{"compound": "AlB2-type magnesium diboride", "space_group": "P6/mmm", "system": "Si as a dilute alloying solute", "method": "r2SCAN", "remark": "it replaces B", "ΔH_soln (at solute saturation) [eV]": 1.11, "volume change ΔV [Å³ per solute atom]": 12.2, "strongest solute–vacancy binding energy among neighboring sites [eV]": 0.54}
{"compound": "TiP-type HfP", "space_group": "P63/mmc", "system": "(10-11) surface, ending in half a plane of P over P and Hf", "method": "r2SCAN", "work function Φ [eV]": 4.46}